Computed values

crystal & space group & system & theory & remark & P 2p core-level shift relative to the perfect crystal [eV] \\
\hline
zinc-blende gallium phosphide & F-43m & vacancy-Si pair (Vac_{Ga}–Si_{Ga}), charge -2, atom: P with 3 Ga at 2.31 to 2.32 Å, 2.1 Å from the defect & PBEsol ΔSCF on r2SCAN geometries & such values missed their lab check, which had only other elements; one k-point can split like atoms by about 0.3 eV & -1.30 \\